1. KPtAs (potassium platinum arsenide) in P213: r2SCAN density 6.86 g cm⁻³, E_coh 3.79 eV atom⁻¹, density of states at the Fermi energy 0.19 per eV per atom
2. Rb2KLuBr6 (rubidium potassium lutetium bromide) in P21/c: r2SCAN+rVV10 density 4.00 g cm⁻³, decomposition energy (negative if stable) 8 meV/atom, E_coh 3.66 eV atom⁻¹
3. CsBaPaZrO6 in F-43m: r2SCAN density 7.08 g cm⁻³, decomposition energy (negative if stable) 50 meV/atom, E_coh 6.58 eV atom⁻¹
4. cobalt metavanadate in C2: r2SCAN+U density 2.86 g cm⁻³, decomposition energy (negative if stable) 31 meV/atom
5. arsenic pentachloride in Pmmn: rev-vdW-DF2 density 2.50 g cm⁻³, decomposition energy (negative if stable) 57 meV/atom
6. intermetallic ScMgRuAu in F-43m: r2SCAN density 9.15 g cm⁻³, E_coh 4.37 eV atom⁻¹, density of states at the Fermi energy 0.23 per eV per atom
7. NpZrCN in P4/nmm: r2SCAN density 10.41 g cm⁻³, decomposition energy (negative if stable) 14 meV/atom, E_coh 6.88 eV atom⁻¹, density of states at the Fermi energy 0.56 per eV per atom
8. Cs2ZnCl2F2 in Pnma: r2SCAN+rVV10 density 3.86 g cm⁻³, E_coh 3.51 eV atom⁻¹
9. intermetallic TmMgAg in P-62m: PBE density 7.25 g cm⁻³, decomposition energy (negative if stable) -33 meV/atom, density of states at the Fermi energy 0.78 per eV per atom
10. Ta2Os3Si in P63/mmc: r2SCAN density 17.48 g cm⁻³, E_coh 7.74 eV atom⁻¹, density of states at the Fermi energy 0.99 per eV per atom
11. Rb3AlV2O8 (rubidium aluminum vanadium oxide) in P-3m1: r2SCAN+rVV10 density 4.06 g cm⁻³, decomposition energy (negative if stable) 18 meV/atom, E_coh 5.44 eV atom⁻¹
12. CsHgSb in P-6m2: r2SCAN+rVV10 density 6.40 g cm⁻³, decomposition energy (negative if stable) -54 meV/atom, E_coh 1.92 eV atom⁻¹, density of states at the Fermi energy 0.03 per eV per atom
13. LuBi(BO3)2 in P-1: r2SCAN density 7.05 g cm⁻³, decomposition energy (negative if stable) 8 meV/atom, E_coh 6.25 eV atom⁻¹
14. PdIn2S4 (palladium indium sulfide) in I4/m: r2SCAN+rVV10 density 4.82 g cm⁻³, decomposition energy (negative if stable) 49 meV/atom, E_coh 3.79 eV atom⁻¹
15. manganese bromide in Pna21: r2SCAN+U+rVV10 density 3.84 g cm⁻³; vs lab value: MnBr2 (hexagonal, P-3m1): density = 4.39 g/cm³
16. LiNi2F6 in R3: r2SCAN+U density 4.13 g cm⁻³, decomposition energy (negative if stable) 46 meV/atom, density of states at the Fermi energy 0.17 per eV per atom